Simulation summary

Within mBJ, tetragonal Hf2ZrSiSe8 (space group #111) is found to have an average electron effective mass of 0.38 m0. Within PBEsol, BaS6 (space group C2/c) is found to have an average electron effective mass of 1.01 m0. Within rev-vdW-DF2, CS2 (space group Pnma) (remark: doubtful) is found to have an average electron effective mass of 1.39 m0. Within HSE06, hexagonal RbSc2TlSe4 (space group #187) (lattice fixed to that of RbY2TlSe4) (remark: doubtful) is found to have an average electron effective mass of 1.11 m0. C10H6S2 (space group P-1) (on the lattice of C10H6Se2) was studied in rVV10, where its average electron effective mass equals 1.70 m0. Within SOGGA, orthorhombic Zr4N4BrClI2 (space group #40) is found to have an average electron effective mass of 0.42 m0. Within LDA, SiGeS4 (space group I-4) (-2% biaxial strain in the (100) plane) is found to have an average electron effective mass of 0.95 m0. trigonal HfPbSi2O8 (space group #143) was studied in r²SCAN, where its average electron effective mass equals 1.29 m0. orthorhombic PbSnS2 (space group #38) was studied in MS0, where its average electron effective mass equals 0.22 m0. rhombohedral Rb4AgH5 (space group #166) was studied in vdW-DF2, where its average electron effective mass equals 0.52 m0. Within r²SCAN, Li5PTe (space group P4/mmm) is found to have an average electron effective mass of 0.41 m0. Within r²SCAN, triclinic Ag2BiGaSe4 (space group #2) (P-1 ordered phase) is found to have an average electron effective mass of 0.30 m0.